Task: estimate the r2SCAN+U result for Ba₂ErV₃O₁₁ (space group P2₁/c).
Answer: bulk modulus B 75 GPa

Task: estimate the DFT-r2SCAN result for Ag₃Sn₂Si₃P₆ (space group I4̄3m).
Answer: bulk modulus B 75 GPa

Task: estimate the DFT-r2SCAN result for Mg₂NiIr₅B₂ (space group P4/mbm).
Answer: bulk modulus B 243 GPa

Task: estimate the DFT-r2SCAN result for hexagonal Laves phase ReBe₂.
Answer: bulk modulus B 255 GPa

Q: What does DFT-r2SCAN give for InNbS₂ (space group P6̄m2)?
A: The bulk modulus B is 57 GPa.

Task: estimate the r2SCAN+rVV10 result for Ag₂GaBS₄ (space group I4̄).
Answer: bulk modulus B 84 GPa

Task: estimate the DFT-r2SCAN result for ScPdIn (space group P-62m).
Answer: bulk modulus B 106 GPa

Q: What does DFT-r2SCAN give for Ti3Pt2Zn (space group Pmma)?
A: The bulk modulus B is 171 GPa.

Task: estimate the DFT-r2SCAN result for Y₂Al₂Ge₃ (space group C2/m).
Answer: bulk modulus B 76 GPa

Task: estimate the r2SCAN+U result for SrNb4VO12 (space group P1).
Answer: bulk modulus B 111 GPa

Task: estimate the DFT-r2SCAN result for Lu₂Co₃Al (space group R3̄m).
Answer: bulk modulus B 109 GPa

Q: What does r2SCAN+U give for Fe2P3O10 (space group P21/m)?
A: The bulk modulus B is 111 GPa.

Q: What does DFT-r2SCAN give for HfZn2Ga (space group P4/mmm)?
A: The bulk modulus B is 118 GPa.

Task: estimate the DFT-r2SCAN result for Mg₄V₂O₉ (space group P3̄c1).
Answer: bulk modulus B 169 GPa

Q: What does DFT-r2SCAN give for Sc₆AsS₅ (space group C2/m)?
A: The bulk modulus B is 103 GPa.

Task: estimate the DFT-r2SCAN result for HgGaSbTe (space group R3m).
Answer: bulk modulus B 46 GPa